Q: What does BLYP+D3 give for a neutral missing S atom (V_S) (2-fold site) in triclinic Bi2S3 [No. 2] (Bi-rich limit, 30-atom supercell) (remark: doubtful: it includes the strain energy of another functional's geometry)?
A: The E_form is 0.8 eV.

Q: What does HSE06 give for a neutral missing P atom (V_P) (site 1 of 6) in monoclinic In4P3As [No. 6] (32-site supercell, all Δμ = 0 relative to the elemental phases) (remark: doubtful: it includes the strain energy of another functional's geometry)?
A: The E_form is 2.8 eV.

Task: estimate the HSE06 result for a neutral missing O atom (Va_O) (site 5 of 6) in triclinic Sc2ZnVO6 [No. 1] (30-site supercell, all Δμ = 0 relative to the elemental phases) (remark: doubtful: the cell isn't fully relaxed).
Answer: E_form 4.5 eV

Task: estimate the PBEsol result for a neutral Ga vacancy (next to 3 Al and 9 Ga) in AgGa3Al [P63mc] (40-atom cell, from the pure elements) (remark: doubtful).
Answer: E_form 0.5 eV

Q: What does PBEsol give for a neutral La vacancy in LaZn4 [Cmcm] (30-atom cell, Zn-rich)?
A: The E_form is 2.2 eV.

Task: estimate the MACE-MPA-0 (machine-learned potential) result for a neutral missing Co atom (V_Co) (site 2 of 3) in monoclinic Co3Ni4Al7 [No. 6] (28-site supercell, all Δμ = 0 relative to the elemental phases).
Answer: E_form 1.1 eV

Task: estimate the PET-OMAD-S (machine-learned potential) result for a neutral Pt-on-In antisite (Pt_In) in tetragonal Pt6CuIn [No. 123] (32-site supercell, all Δμ = 0 relative to the elemental phases).
Answer: E_form 1.4 eV

Q: What does PET-OMAD-S (machine-learned potential) give for a neutral missing Ba atom (V_Ba) (site 2 of 2) in hexagonal BaPtZn [No. 194] (36-site supercell, all Δμ = 0 relative to the elemental phases)?
A: The E_form is 3.0 eV.

Task: estimate the SCAN+rVV10 result for a neutral Si-on-Ge antisite (site 12 of 13) in Sn2Ge13Si [P3m1] (48-atom cell, from the pure elements) (remark: doubtful: it includes the strain energy of another functional's geometry).
Answer: E_form 0.1 eV

Q: What does r²SCAN give for a neutral missing Rb atom (V_Rb) (8-fold site) in orthorhombic Rb2As3 [No. 69] (Rb-rich limit, 30-atom supercell)?
A: The E_form is 2.0 eV.

Q: What does SCAN give for a neutral missing vanadium atom (Va_V) in orthorhombic Ti3VN4 [No. 65] (32-site supercell, all Δμ = 0 relative to the elemental phases) (remark: doubtful: it includes the strain energy of another functional's geometry)?
A: The E_form is 1.6 eV.

Q: What does BEEF-vdW give for a neutral N vacancy (next to 5 Ta) in Ta5MoN6 [P31m] (36-atom cell, from the pure elements) (remark: doubtful: it includes the strain energy of another functional's geometry)?
A: The E_form is 2.6 eV.